orthorhombic intermetallic BaPd2Zn5 (Immm, no. 71) / DFT-r2SCAN / ω_p 4.87 eV / rms Fermi velocity ⟨v_F²⟩^(1/2) 6.24 ×10⁵ m/s / bulk resistivity × electron mean free path 14.0 ×10⁻¹⁶ Ω m² / smallest principal plasma frequency 4.23 eV / ω_p,max 5.54 eV / resistivity scaling figure of merit ρλ for the best axis 10.5 ×10⁻¹⁶ Ω m²
Y2Ru2Al (Cmce) / DFT-r2SCAN / ω_p 3.09 eV / rms Fermi velocity ⟨v_F²⟩^(1/2) 3.44 ×10⁵ m/s / bulk resistivity × electron mean free path 19.3 ×10⁻¹⁶ Ω m² / smallest principal plasma frequency 2.92 eV / ω_p,max 3.29 eV / resistivity scaling figure of merit ρλ for the best axis 16.1 ×10⁻¹⁶ Ω m²